DFT results

| crystal | symmetry | case | functional | remark | result |
|---|---|---|---|---|---|
| Sn4 cluster adsorbed on graphene | - | adsorption only, no surface reaction | GGA-PBEsol | the same calculation in r2SCAN+rVV10 missed its lab check; the heaped form may be barely stable, or a saddle | energy of the heaped or upright form less the flat-lying form 0.12 eV |
| reaction in water with reactants CH3COOH and Si(CH3)(OSiH3)3 and products Si(CH3)(OSiH3)2(OC(O)(CH3)) and SiH3(OH) | - | 1 M undissociated species in pure water, implicit solvent only | r2SCAN-D4/SMD//B3LYP-D4 | checked against only a few measurements | Gibbs free energy of reaction at 25 °C 25.2 kJ mol⁻¹ |
| the reaction Pt(MeCp)(CH3)3(g) + 1/2 Si2H6(g) → PtSi(s) + cyclo[C(CH2)CHCHCHCH](g) + 3/2 C2H4(g) + 7/2 H2(g) | - | - | CCSD(T) with measured sublimation enthalpies and rev-vdW-DF2's formation energy of the solid | - | ΔH_rxn(298 K) -0.57 eV |
| YF3(010) | - | reaction YH* + 2 F* → Y vacancy + YHF2(g) at a top Y atom (originally bonded to 8 F), 1.66 nm² cell | HSE06-D3(BJ)//r2SCAN+rVV10 | not checked against measurements | etch product desorption energy 5.95 eV |
| the reaction Si3H8* → SiH3SiH2SiH2* + H* on Sc/Si-terminated ScSi(010) (axes c < a < b) | - | - | optB88-vdW//rev-vdW-DF2 | the same calculation in rev-vdW-DF2 missed its lab check; it probably has a faster way to split | transition-state energy relative to the adsorbed reactant 0.09 eV; Ea,app (from the gas-phase reactant) -2.13 eV |
| CH2CHCHC(ads) → CHCHCHC(ads) + H(ads) on TiN(100) with mixed N/Ti termination | - | - | harmonic transition-state theory on optB88-vdW//rev-vdW-DF2 | the same calculation in rev-vdW-DF2 missed its lab check on barriers | log10 k_fwd (s⁻¹) at 200 °C -0.3; log10 k_fwd (s⁻¹) at 300 °C 2.0; log10 k_fwd (s⁻¹) at 400 °C 3.5; log10 of the reverse rate constant in s⁻¹ at 300 °C, per site at unit coverages 8.8 |
| (010)-oriented 180° domain boundary in polar orthorhombic ZrO2, space group Pca2_1 | - | -3% biaxial strain across the polar axis, wall with polar layers in register and the tetragonal pattern reversed (locally Pbca) | r2SCAN+rVV10 | - | mean Zr bond length inside a domain 2.135 angstrom; avg. Zr bond length, DW region 2.133 angstrom; average Zr bond length in the activated state for wall propagation 2.121 angstrom |
| gaseous PMe3 | - | name: trimethylphosphine | B2GP-PLYP-D3(BJ)//ωB97X-D3(BJ) | - | IP_vert 8.45 eV |
| native cobalt oxide, modelled as wurtzite CoO(0001) with 5.7 bridging OH/nm² | - | reaction [C6H6N]* + Ru(EtCp)2 → EtCp* + [C6H6N]Ru(EtCp) (Ru(EtCp)2 = bis(ethylcyclopentadienyl)ruthenium) at a full inhibitor layer of aniline (bound by aniline + OH* → C6H6N* + H2O; 3.6 per nm²), less one molecule per cell,, 1.40 nm² of surface per supercell | optB88-vdW//r2SCAN+rVV10 | not checked against measurements; from a constrained structure, not a true saddle; this method nearly closes the oxide's gap | apparent barrier (transition state vs. separated reactants) 1.70 eV; transition-state energy relative to the adsorbed state 3.07 eV |
| SH⁻ formation from gaseous Ta(SH)5 by electron-induced ion-pair dissociation, leaving Ta(SH)4⁺ | - | - | ωB97M-V//ωB97X-D3(BJ) | not checked against measurements | Eth (thermochemical, 0 K) 7.10 eV |
| AlMe3 adsorbed on fluorinated monoclinic HfO2(-111), with 18.3 F per nm² | - | associative (non-dissociative) adsorption at 0.76 nm⁻² | r2SCAN+rVV10 | partly dissociated, with a bond stretched by over 18%; the surface is metastable, as it has a lower form; at best metastable, as a reacted form is lower in r2SCAN+rVV10; a bond of the surface opens | net Bader charge of the adsorbate 0.35 e; vacuum energy level shift on adsorption -0.55 eV |
| the gas-phase ligand exchange SiCl(CH3)3 + Si2H6 → SiH(CH3)3 + SiH3SiH2Cl | - | - | r2SCAN-D4//ωB97X-D3(BJ) | not checked against measurements | reaction enthalpy ΔHr (298 K) 30.6 kJ mol⁻¹ |
| free-standing ZrO2 slab (parent phase: polar orthorhombic Pca21, orientation: (001), cation layers: 6) | - | polar axis [001], (1×2) slab, 2 OH⁻/H⁺ adsorbed on the positive/negative faces and 1 Zr-site Si per 53 Å² cell, dopants in the first cation layer of the positively polarized face | r2SCAN on r2SCAN+rVV10 geometries | the same calculation in r2SCAN+rVV10 missed its lab check | segregation energy, E(Si at this site) − E(Si at slab center) -1.037 eV per Si |
| otherwise H-covered Si(110) | - | reaction GeH3SiH3(g) → GeH3* + SiH3* (dissociative adsorption) at two bonded surface atoms (bare Si and bare Si), 1.25 nm² cell | r2SCAN+rVV10 | - | zero-point correction to the barrier height measured from the adsorbed reactants -0.07 eV; ZPE correction to the TS energy (relative to separated reactants) -0.04 eV; ZPE correction to E_ads (before reaction) 0.02 eV; zero-point correction to the reaction energy (from the separated reactants to the product) 0.06 eV |
| freestanding (111) film of cubic-phase CeO2 (fluorite, space group Fm-3m) with a thickness of 5 cation layers | - | 1 × (O → 2 F) per face per cell, cell area 51 Å² | r2SCAN+rVV10 | not checked against measurements | mean d(M–O_4c) at the surface 2.35 angstrom; average Bader charge on surface O atoms bonded to 4 cations -1.19 e |
| one nickel atom on free-standing monolayer 1H-MoSe2 with a vacancy of one molybdenum and all its six selenium neighbours | - | - | rev-vdW-DF2 on r2SCAN+rVV10 geometries | the same calculation in r2SCAN+rVV10 missed its lab check; includes a lasting relaxation of the sheet; the empty opening is metastable | Eb at the lowest-energy site, relative to the free atom (positive = bound) 5.78 eV; most favourable site energy, adatom on the perfect sheet taken as zero -2.78 eV |
| bare Ru(0001) surface | - | reaction C4H9S* + H2 → BuSH + H* at a full inhibitor layer of butanethiol (bound by BuSH → C4H9S* + ½ H2; 5.7 per nm²), 1.57 nm² of surface per supercell | optB88-vdW//r2SCAN+rVV10 | r2SCAN+rVV10 missed its lab check on layers' densities and losses; a higher saddle may lie on the way; a lower path may exist; the saddle may be that of another motion | apparent barrier (transition state vs. separated reactants) 0.76 eV; largest local barrier along the path, from an on-path minimum 1.25 eV |
| In2O3 with an amorphous structure | - | In atom (bonded to 5 O at 2.04 to 2.25 Å), pristine structure from quench run 2 | HSE06 on r2SCAN geometries | such values missed their lab check, which had only other elements; a learned potential made the glass | ¹¹⁵In NQCC (C_Q) -296 MHz |
| 3C-silicon carbide | F-43m | fluorine-on-carbon substitution, q = +3, n_def = 1 × 10²⁰ cm⁻³, no scattering by free carriers | HSE06 (partly with r2SCAN force constants) + T-matrix and Boltzmann transport | the same calculation in r2SCAN missed its lab check on dopants that give free carriers; the defect's scattering is probably a little low; rough, as a distortion around the defect is nearly unstable | lattice thermal conductivity κL at 200 K 294 W m⁻¹ K⁻¹; lattice thermal conductivity κL at 400 K 184 W m⁻¹ K⁻¹; lattice thermal conductivity κL at 600 K 134 W m⁻¹ K⁻¹ |
| substitutional nitrogen impurity (N_O) in amorphous Ga2O3 | - | at an O site with original Ga–O bond lengths of 1.82, 1.87 and 2.16 Å | HSE06 hybrid DFT | a learned potential made the glass; not checked against measurements, and a related check on crystals missed; a single hole may be bound too weakly; one site in one model | (+1/0) thermodynamic transition level below the conduction band edge 1.51 eV; (0/-1) thermodynamic transition level below the conduction band edge 1.78 eV; (+1/0) thermodynamic transition level above the valence band edge 1.92 eV; (0/-1) thermodynamic transition level above the valence band edge 1.66 eV |
| otherwise H-covered Si(001)-2×1 | - | reaction Si2H6(g) → SiH3* + SiH3* (dissociative adsorption; SiH3 goes to the Si atom and SiH3 to the Sn atom) at the two atoms of one dimer (bare Si and bare Sn), 2.36 nm² cell | HSE06-D3(BJ)//r2SCAN+rVV10 with a ωB97M-V cluster correction | r2SCAN+rVV10 missed its lab check on barriers; one fragment hasn't reached its own site | forward reaction barrier from the adsorbed state 0.42 eV; apparent activation energy (TS relative to the separated reactants) -0.21 eV; overall reaction barrier, maximum energy rise from any state to a subsequent state 0.42 eV |
| thermal-mode ALD Rh on Rh(111) (precursor: Rh(CH2CHCH2)3, co-reactant: H2O) | - | doses: 10 Pa for 2 s then 100 Pa for 10 s, with 5 s purges | a mean-field microkinetic model on rev-vdW-DF2 (worse than guessing on published processes) | this model missed its lab check; the model has no sink for the precursor's carbon, so any that stays limits growth; no sign that the precursor is stable; rests on which adsorbates are assumed to crowd each other; the precursor may go on decomposing, so the real window may end far lower; the film may be impure | ALD window upper limit (scan range 50–400 °C) 400 °C |
| zinc-blende gallium arsenide | - | vacant gallium site, most favourable atomic arrangement for each defect charge | HSE06 hybrid DFT | it may have changed its form | charge transition level ε(-1/-2) relative to the VBM at -2% biaxial strain in the (001) plane, most favorable defect orientation 0.470 eV |
| elementary step CHNH* + * → CNH* + H* on Co(0001) | - | - | RPBE//rev-vdW-DF2 | - | transition-state energy relative to the adsorbed reactant 0.72 eV |
| a-SiO2 with 4.1 surface OH sites per nm² | - | etch step (*O)2Si(OH)2 + H2O(g) + H2O(g) → (*O)Si(OH)3 + *OH + H2O(g) (H2O breaking the Si-O back bond, with a second H2O as the proton's relay; once the site has reacted with 1 H2O), at the Si atom initially coordinated to four O atoms at 1.62, 1.63, 1.63 and 1.64 Å, breaking the 1.63 Å bond, 1.45 nm² supercell | transition-state theory on HSE06-D3(BJ)//r2SCAN+rVV10 with a CCSD(T) cluster correction | r2SCAN+rVV10 missed its lab check on barriers; a higher saddle may lie on the way; one patch of a glass that a learned potential made; one site of one small amorphous model; the surface is metastable, as it has a lower form | log10(k/s⁻¹) for barrier crossing from the adsorbed state at 25 °C -12.4; log10(k/s⁻¹) for barrier crossing from the adsorbed state at 250 °C -2.5; log10(k/s⁻¹) for barrier crossing from the adsorbed state at 600 °C 2.6 |
| wurtzite ZnO | P63mc | F on O's site next to Mg on Zn's site, charge +1, atom: O with 1 Mg at 1.94 Å and 3 Zn at 1.97 to 1.98 Å, 1.9 Å from the defect | r2SCAN meta-GGA | - | ground-state Bader charge of O -1.36 e; Bader charge difference Δq of O (defective minus pristine crystal) -0.09 e |
| the gas-phase reaction AuMe3(CNMe) → AuMe3 + CNMe | - | CNMe: methyl isocyanide | ωB97M(2)//PBE0-D3(BJ) | this method missed its lab check | enthalpy of bond dissociation at 298 K 143.4 kJ mol⁻¹ |
| reaction of adsorbed Si3H8 with adsorbed I to form adsorbed SiH3SiH2SiH2 and HI on the Si-terminated (210) surface of TiSi (lattice constants b < c < a) | - | - | rev-vdW-DF2 | not checked against measurements; an adsorbate has partly split | reaction energy at infinite separation of the adsorbed species 0.83 eV |
| Si0.5Ge0.5(100)-(2×1), with one H on each dimer atom, after replacing 3.3 H per nm² by F | - | 1.23 nm² cell | r2SCAN+rVV10 | one random arrangement of the alloy | pre-modification mean Bader charge of surface Si that becomes bonded to 1 added F 0.86 e; mean net atomic charge (Bader) after modification, surface Si with 1 added F neighbors 1.03 e; mean interatomic distance prior to modification along the retained back-bonds to Ge and Si neighbours, for surface Si later bound to 1 newly introduced F 2.398 angstrom; modified-surface average length of uncleaved back bonds to germanium and silicon, for surface silicon bound to 1 of the introduced fluorine atoms 2.399 angstrom |
| gas-phase dissociative ionization e⁻ + Rh(C5Me5)(CO)2 → Rh(CO)2⁺ + C5Me5 + 2 e⁻ | - | - | ωB97M-V//ωB97X-D3(BJ) | not checked against measurements; a ground state's spin is unsure | Eth (thermochemical, 0 K) 11.32 eV |
| wurtzite-type AlN with zinc substituted on 8.33% and silicon on 8.33% of the cation sites | - | cell and ions relaxed to zero stress, single Al40Zn4Si4N48 SQS cell | r2SCAN+rVV10 | - | effective coordination of Al atoms 3.9; mean bond length at Al sites 1.884 angstrom; effective coordination of Zn atoms 4.0; mean bond length at Zn sites 2.011 angstrom; effective coordination of Si atoms 3.9; mean bond length at Si sites 1.779 angstrom |
| gas-phase reaction NbF5 + N2H4 → Nb(NH2NH)F4 + HF | - | - | ωB97M-V//ωB97X-D3(BJ) | this method missed its lab check on transition metals' reaction enthalpies | reaction enthalpy ΔHr (298 K) 19.6 kJ mol⁻¹; ΔG_rxn (100 °C, 1 bar) 29.0 kJ mol⁻¹; ΔG_rxn (200 °C, 1 bar) 31.1 kJ mol⁻¹; ΔG_rxn (300 °C, 1 bar) 32.9 kJ mol⁻¹; ΔG_rxn (400 °C, 1 bar) 34.6 kJ mol⁻¹ |